First-principles data

According to PBEsol, NbVCo2 [P4/mmm] (remark: doubtful) has an electronic density of states near the Fermi level (within about 0.2 eV) of 1.120 states/eV per atom.

At the HSE06 level, Mg2Sc3Hf [P4/mmm] (remark: doubtful) shows a ν_H of 0.227.

According to PBEsol, BaOsF6 [R-3] has a ΔE_f of -2.53 eV per atom.

According to r2SCAN, a neutral Nb vacancy (next to 12 Co, 1 Mo and 3 Nb) in Nb3MoCo8 [P3m1] (36-atom cell, from the pure elements) has a formation energy of 2.54 eV.

According to PBEsol, La2PdAl6 [P-3m1] has a theoretical band-gap energy of 0.00 eV.

At the HSE06 level, a (11-20) slab of Ru2PtAg [R3m] (film 4.1 angstroms in thickness) shows a work function Φ of 4.56 eV.

According to HSE06, a (110) slab of beta-zinc molybdenum oxide (film 10.8 angstroms in thickness) has a theoretical band-gap energy of 3.95 eV. Experiment gives bulk ZnMoO4 (wolframite, P2/c) a band gap of 3.22 eV.

At the MACE-MPA-0 (machine-learned potential) level, a neutral vacancy on the Ni sublattice (VNi) (site 1 of 3) in Ni7Sn [P-6m2] (24-atom supercell, Ni-rich conditions) shows a formation energy of 1.68 eV.

At the HSE06 level, the (100) surface of FeNbGe2 [P4/nmm] (5.4 Å film) shows a theoretical band-gap energy of 0.00 eV.

At the HSE06 level, a (110) slab of Sc5RuPd4 [P4/mmm] (film 6.9 angstroms in thickness) (remark: doubtful) shows an electronic density of states near the Fermi level (within about 0.2 eV) of 0.546 states/eV per atom.

According to HSE06, Y3CuO [Cmcm] (remark: doubtful: it includes the strain energy of another functional's geometry) has a ΔE_f of -1.30 eV per atom.

According to r2SCAN+rVV10, a Ga-on-Zn substitution (GaZn) in BaNi3Zn2 [P6/mmm] (dopant: Ga, 16.7%) has an electronic density of states near the Fermi level (within about 0.4 eV) of 0.460 states/eV per atom.